BaBiNaO₆Ti (space group F-43m, #216) was studied in LDA, where its effective mass of electrons equals 0.35 m₀. Within r²SCAN, TaIr3Al2 (space group P4/mmm) (at 5 GPa) is found to have a volume change of -1.775 %.